First-principles data

a-InGaZnO$_{4}$ model prepared by cooling at 270 K/ps, O atom (neighbours Ga at 1.93 Å (which has 4 O), Ga at 2.00 Å (6 O), In at 2.23 Å (5 O), In at 2.55 Å (5 O); 2.48 Å from the defect) at an O vacancy (charge 0; the missing O was bonded to 1 In, 1 Ga and 2 Zn; nearest metals Zn at 1.8 Å, Ga at 1.9 Å, In at 2.0 Å, Zn at 2.5 Å and Zn at 3.7 Å) by HSE06 on r²SCAN geometries (remark: such values missed their lab check; a learned potential made the glass; the sign means little, as η is near 1) → oxygen-17 quadrupolar coupling C_Q 3.91 MHz, η (EFG) 0.92